Formula, Symmetry, Functional, Result
Ti₂O₂F₃, #9, r²SCAN+U, Ti 3d orbital occupancy per atom 1.9; occupied Ti 3d band centre relative to the VBM -4.72 eV; O 2p orbital occupancy per atom 4.9; occupied O 2p band centre relative to the VBM -4.71 eV; F 2p orbital occupancy per atom 5.6; occupied F 2p band centre relative to the VBM -5.86 eV
Cs₂PuO₃, #36, r²SCAN+U, Cs 5p orbital occupancy per atom 5.9; occupied Cs 5p band centre relative to the VBM -8.33 eV; Pu 6d orbital occupancy per atom 1.7; occupied Pu 6d band centre relative to the VBM -2.71 eV; Pu 5f orbital occupancy per atom 4.7; occupied Pu 5f band centre relative to the VBM -1.34 eV
Ce (cerium), #63, DFT (r2SCAN), Ce 5d orbital occupancy per atom 2.6; Ce 5d-band center vs. EF (occupied states) -1.25 eV; Ce 4f orbital occupancy per atom 1.1; Ce 4f-band center vs. EF (occupied states) -0.53 eV
Ti₂Fe₂RhIrGa₂, #115, DFT (r2SCAN), Ti 3d orbital occupancy per atom 2.8; Ti 3d-band center vs. EF (occupied states) -2.91 eV; Fe 3d orbital occupancy per atom 7.0; Fe 3d-band center vs. EF (occupied states) -1.79 eV; Rh 4d orbital occupancy per atom 8.3; Rh 4d-band center vs. EF (occupied states) -3.76 eV
K₂TlCuCl₄, #63, r²SCAN+rVV10, K 3p orbital occupancy per atom 6.0; occupied K 3p band centre relative to the VBM -13.08 eV; Tl 6s orbital occupancy per atom 1.9; occupied Tl 6s band centre relative to the VBM -4.74 eV; Tl 6p orbital occupancy per atom 0.7; Cu 3d orbital occupancy per atom 9.9
CaYPd₄, #216, DFT (r2SCAN), Y 4d orbital occupancy per atom 2.0; Y 4d-band center vs. EF (occupied states) -2.50 eV; Pd 4d orbital occupancy per atom 9.4; Pd 4d-band center vs. EF (occupied states) -2.93 eV
FeIrGa, #189, DFT (r2SCAN), Fe 3d orbital occupancy per atom 6.5; Fe 3d-band center vs. EF (occupied states) -3.50 eV; Ir 5d orbital occupancy per atom 8.1; Ir 5d-band center vs. EF (occupied states) -3.24 eV; Ga 4s orbital occupancy per atom 1.2; Ga 4s-band center vs. EF (occupied states) -7.56 eV
Zr₄Fe₇Si₆, #229, DFT (r2SCAN), Zr 4d orbital occupancy per atom 3.3; Zr 4d-band center vs. EF (occupied states) -2.61 eV; Fe 3d orbital occupancy per atom 6.8; Fe 3d-band center vs. EF (occupied states) -2.23 eV; Si 3p orbital occupancy per atom 3.0; Si 3p-band center vs. EF (occupied states) -3.60 eV